Crystal; Theory; Remark; εs
non-crystalline H32N31Si30B7 (2.419 g/cm3); r²SCAN; a learned potential made the glass; 7.34
amorphous Si31Te69; r²SCAN; a learned potential made the glass; 10.8
non-crystalline Ge15S50Se35; r²SCAN; a learned potential made the glass; 6.17
non-crystalline 84.4HfO2–9.2Lu2O3–6.4Al2O3 (mol%); r²SCAN; a learned potential made the glass; 16.5
amorphous Ta31Ti31Si17Te21 oxide; r²SCAN; a learned potential made the glass; 17.3
non-crystalline Si0.51Ca0.49O0.633N0.585; r²SCAN; a learned potential made the glass; 11.9
non-crystalline 55.1HfO2–27.5Lu2O3–17.4Ta2O5 (mol%); r²SCAN; a learned potential made the glass; 16.9
non-crystalline 68.4SiO2–19.7K2O–11.8P2O5 (mol%); r²SCAN; a learned potential made the glass; 5.63
a-Si36.8O42.3N20.9; r²SCAN; a learned potential made the glass; 5.07
non-crystalline Ge31Si19Te36S14; r²SCAN; a learned potential made the glass; 17.5
non-crystalline Ge47Se53; r²SCAN; a learned potential made the glass; 20.2
amorphous C49Si35N16 at 2.372 g/cm³; r²SCAN; a learned potential made the glass; 13.4
non-crystalline Hf0.83Lu0.17O0.766N0.766; r²SCAN; a learned potential made the glass; 25.9
non-crystalline 62.5SiO2–25La2O3–12.5GeO2 (mol%); r²SCAN; a learned potential made the glass; 11.6
non-crystalline 69HfO2-31SiO2 (mol%); r²SCAN; a learned potential made the glass; 13.2
non-crystalline 71TiO2–29PbO (mol%); r²SCAN; a learned potential made the glass; 28.6